First-principles data

r²SCAN ΔSCF on r²SCAN+rVV10 geometries run on H-terminated Si0.5Ge0.5(100)-(2×1) (one H per dimer atom), C atom (in C5H13AlO; bonded to H, O and 2 C) of reacted AlMe2(OiPr) (inserted into a surface Ge-Si bond), areal coverage of 0.82 per square nanometer (remark: not checked against measurements; one random arrangement of the alloy; other products may be lower; less sure, as electrons probably drifted into a level that the hole pulls down) finished: ΔBE(C 1s) vs. C bonded to H, O and 2 C in AlMe2(OiPr)(g) = -0.07 eV, final-state (screening) part of the C 1s shift (relative to C bonded to H, O and 2 C in gaseous AlMe2(OiPr)) = -1.63 eV
HSE06 + transition-state theory with r²SCAN prefactors run on O-vacancy defect in an a-In-Ga-O film composition of In:Ga = 1:5 (atomic), N = 180 atoms, sample 4 (remark: a learned potential made the glass; not checked against measurements; corrected for the glass's own relaxation) finished: log10 D (cm²/s) at 100 °C, q = +2 = -17.0, log10 D (cm²/s) at 200 °C, q = +2 = -13.6, log10 D (cm²/s) at 300 °C, q = +2 = -11.4, log10 D (cm²/s) at 400 °C, q = +2 = -9.8
PBEsol run on ZrO2 in the polar orthorhombic Pca2_1 structure with Ge replacing 6.25% of the cations, the dopants filling adjacent (001) cation planes of the polar phase in turn, Zr30Ge2O64 cell relaxed to zero stress, spatially uniform P reversal passing through the tetragonal configuration (remark: not checked against measurements) finished: ΔEsw (switching barrier) = 8.1 meV per formula unit, total energy change on polarization reversal with the dopant configuration frozen = 0.0 meV per formula unit, ½ΔP on switching, c-axis component = 44.7 μC cm⁻²
ωB97X-D3(BJ) run on gaseous PN⁺, doublet, cation of: phosphorus mononitride finished: Hirshfeld charge q(P) = 0.91 e, Hirshfeld charge q(N) = 0.09 e, Hirshfeld spin on P = 0.07, Hirshfeld spin on N = 0.93
r2SCAN run on Σ19 (116)[1-10] symmetric tilt bicrystal of bcc Mo with F at the grain boundary, at interstitial sites, 1.63 atoms nm⁻² of solute finished: minimum F-Mo distance = 2.21 Å, Bader partial charge on the F solute = -0.83 e, additional expansion perpendicular to the boundary plane vs. the clean boundary = 0.08 Å
RPBE//r²SCAN+rVV10 run on fluorinated beta-Ga2O3(010), 11.6 F/nm², ligand transfer F* + Al(C2H5)3 → C2H5* + AlF(C2H5)2, which hands C2H5 to a top Ga atom (originally bonded to 3 F and 2 O), 1.37 nm² surface cell (remark: r2SCAN+rVV10 missed its lab check on barriers; the saddle may be that of another motion; the surface is metastable, as it has a lower form) finished: transition state energy with respect to the separated reactants = -0.97 eV, activation energy of the reverse reaction, measured from the adsorbed products = 0.49 eV, overall energy barrier, desorption included (largest energy rise from any state to any later state) = 0.15 eV
LAK run on BaRh3Pb6 (space group Cmcm), geometry optimized at the r²SCAN level, axis convention c < a < b finished: Sharvin conductance per unit area through the (001) plane = 0.423 ×10¹⁵ S/m², Sharvin conductance per unit area through the (100) plane = 0.273 ×10¹⁵ S/m², Sharvin conductance per unit area through the (010) plane = 0.0986 ×10¹⁵ S/m², Sharvin conductance per unit area through the (110) plane = 0.264 ×10¹⁵ S/m², Sharvin conductance per unit area through the (101) plane = 0.394 ×10¹⁵ S/m², Sharvin conductance per unit area through the (011) plane = 0.418 ×10¹⁵ S/m²
transition-state theory on RPBE with PBEsol's prefactor run on lone Co ad-atom on Pd(111) (remark: the same calculation in r2SCAN+rVV10 missed its lab check on barriers; the slab's magnetism may be an artefact) finished: jump rate per path along the easiest diffusion direction at 25 °C = 3e+10 s⁻¹, jump rate per path along the easiest diffusion direction at 100 °C = 7.7e+10 s⁻¹
r²SCAN-D4/SMD//B3LYP-D4 run on H3PO4(aq) + Si(OH)2(CH2Cl)(OSiH3)(aq) → Si(OH)2(CH2Cl)(OP(O)(OH)2)(aq) + SiH3(OH)(aq), un-ionized molecules at 1 M in pure water, without explicit solvation (remark: checked against only a few measurements) finished: ΔG of reaction (25 °C) = 12.4 kJ mol⁻¹
r²SCAN+rVV10 run on single Cu adatom at a close-packed step on Cu(100) with Mn in every other edge site (remark: this method missed its lab check on metal adatoms; the added element's arrangement is assumed) finished: adsorption energy at the step foot, relative to the free atom (negative = bound) = -3.950 eV
HSE06 on r²SCAN geometries run on a-In–Ga–Zn–O with cation ratio In:Ga:Zn = 1:3:2, 96 O atoms, quenched structure 7, no defects (remark: such values missed their lab check; a learned potential made the glass) finished: mean absolute ¹⁷O quadrupolar coupling constant C_Q over all sites = 4.45 MHz, mean oxygen-17 quadrupolar coupling magnitude C_Q for the 70 atoms with 3 metal nearest neighbours = 5.14 MHz, mean oxygen-17 quadrupolar coupling magnitude C_Q for the 25 atoms with 4 metal nearest neighbours = 2.43 MHz
LDA run on polar orthorhombic HfO2 (space group Pca2₁), -2% biaxial strain in the (111) plane of the film (remark: not checked against measurements) finished: calculated band gap Eg = 4.36 eV
HSE06-D3//r²SCAN+rVV10 run on ZrCl4 on Si(111) terminated by one CH3 group per surface Si atom, undissociated, 0.87 molecules/nm² (remark: not checked against measurements) finished: adsorption energy (negative if bound) = -0.48 eV
optB88-vdW//rev-vdW-DF2 run on bond-scission step CH3C(O)2CHC(CH3)O(a) → acac(a) + O(a) on the Ru(10-11) slab, acac: acetylacetonate (remark: not checked against measurements) finished: energy of reaction with all species adsorbed separately = -0.92 eV
r²SCAN+rVV10 run on P4mm PbTiO3(001) slab between two SrO-terminated SrRuO3(001) electrodes held at the same potential, 17 cation planes thick, ending in TiO2, cubic perovskite SrRuO3 strained to fit the film, abrupt single-domain model, with Hf in place of all the outermost cations at its top interface, polarized away from the top interface, planes counted from the interface that the polarization points away from (remark: not checked against measurements) finished: layer-resolved density of states at EF for cation layer 7 = 7.3e-07 per eV per cation, layer-resolved density of states at EF for cation layer 8 = 6e-06 per eV per cation, layer-resolved density of states at EF for cation layer 9 = 8.2e-06 per eV per cation, layer-resolved density of states at EF for cation layer 10 = 5.2e-05 per eV per cation, layer-resolved density of states at EF for cation layer 11 = 0.00056 per eV per cation, layer-resolved density of states at EF for cation layer 12 = 0.00053 per eV per cation
HSE06-D3(BJ)//r²SCAN+rVV10 run on amorphous SiO2 surface with an OH density of 4.1 nm⁻², reaction O-H* + Hf(OiPr)4 → O-Hf(OiPr)3* + iPrOH (Hf(OiPr)4 = tetraisopropoxohafnium) at a full inhibitor layer of bis(dimethylamino)dimethylsilane (bound by SiMe2(NMe2)2 + H* → SiC4H12N* + C2H7N; 2.1 per nm²), 1.45 nm² supercell (remark: not checked against measurements; one patch of a glass that a learned potential made; the slab has a lower form) finished: ΔE, separated reactants → adsorbed products = -0.75 eV
r²SCAN-D4//ωB97X-D3(BJ) run on the gas-phase ion-pair formation e⁻ + BH2Ph → BHPh⁺ + H⁻ + e⁻ (remark: not checked against measurements) finished: reaction threshold energy from thermochemistry at 0 K = 10.19 eV
HSE06 on r²SCAN geometries run on amorphous In-Ga-Zn oxide (In:Ga:Zn = 10:1:1), In atom (bonded to 5 O; to 6 O without the defect; 2.46 Å from the defect) at interstitial H (charge -1; as H on metal; nearest metals In at 1.9 Å, In at 2.2 Å, In at 2.5 Å, In at 3.4 Å and In at 3.6 Å) (remark: such values missed their lab check, which had only other elements; a learned potential made the glass; usually not the lowest form at this charge; includes a lasting rearrangement of the glass) finished: C_Q (e²qQ/h) of ¹¹⁵In = -124 MHz
HSE06 run on P42/nmc tetragonal ZrO2 containing 6.25% lanthanum and 6.25% vanadium on the metal sites, σ = 0, single SQS configuration, Zr28La2V2O64 (remark: the same calculation in r2SCAN+rVV10 missed its lab check; the tetragonal cell is distorted, and is tetragonal only on average) finished: mean static dielectric constant at fixed strain = 40.2, smallest principal component of the clamped static dielectric tensor = 25.3, intermediate principal static dielectric constant at constant strain = 45.2, largest principal static relative permittivity ε^S = 50.0
r²SCAN-D4//ωB97X-D3(BJ) run on gaseous VCp, name: (cyclopentadienyl)vanadium (remark: not checked against measurements) finished: vertical first electron affinity = 0.18 eV
r²SCAN-D4//ωB97X-D3(BJ) run on the gas-phase dissociative electron attachment e⁻ + SiHFClBr → SiHFBr + Cl⁻ (remark: not checked against measurements) finished: reaction threshold energy from thermochemistry at 0 K = 1.14 eV
r2SCAN run on amorphous indium zinc oxide with an atomic In:Zn ratio of 1:1, In atom (bonded to 6 O at 2.13 to 2.37 Å), quenched structure 3, no defects (remark: such values missed their lab check, which had only other elements; a learned potential made the glass) finished: C_Q (e²qQ/h) of ¹¹⁵In = 220 MHz, quadrupolar asymmetry = 0.45
r²SCAN+rVV10//rev-vdW-DF2 run on the reaction CH3C(CH3)NH* → CH3C(CH3)N* + H* on Si-terminated TaSi2(10-12) (remark: not checked against measurements) finished: energy of reaction with all species adsorbed separately = -0.40 eV
binary-encounter-Bethe (BEB) theory on Hartree-Fock orbitals with an ωB97M-V threshold run on gaseous SnCp2, name: bis(cyclopentadienyl)tin (remark: not checked against measurements) finished: total electron-impact ionization cross section at 8 eV = 0.0272 Å², total electron-impact ionization cross section at 10 eV = 1.41 Å², total electron-impact ionization cross section at 12 eV = 3.52 Å², total electron-impact ionization cross section at 15 eV = 6.34 Å², total electron-impact ionization cross section at 20 eV = 11.7 Å², total electron-impact ionization cross section at 30 eV = 19.6 Å²